DFT results

Compound, Space group, Functional, Remark, Atomic volume [Å^3/atom]
Hf2SbTi, No. 123, PBEsol, -, 19.9
AgIrS2, R-3m, r2SCAN, -, 19.7
NO2ScTi, No. 24, r2SCAN, -, 10.8
Ag2Rb2SeTe, No. 187, HSE06, -, 32.8
Ag2Br3Cl2Cs3, No. 139, CHGNet 0.3.0 (machine-learned potential), -, 39.0
Ba2O6PbSn, No. 12, LDA, -, 14.7
BiGa4P2Sb, No. 115, r2SCAN, -, 24.9
Al5IrRh4, No. 83, MACE-MPA-0 (machine-learned potential), -, 13.5
C4Ta2TiW, No. 38, PBEsol, -, 10.9
TaZr2S5Se, P3m1, HSE06+D3(BJ), -, 20.5
OSrTeZn, No. 186, PET-OMAD-S (machine-learned potential), -, 22.7
Ba2MnO6Sn, No. 225, r2SCAN+rVV10, not the ground state, 12.8
CdGa3Sc2, No. 156, PET-OMat-S (machine-learned potential), -, 19.2
ordered SnS1.5Te0.5, No. 12, r2SCAN+D3(BJ), -, 25.6
Mg2Cd3Se5, I-4m2, LDA, -, 26.3
La2N, No. 164, WC, -, 25.2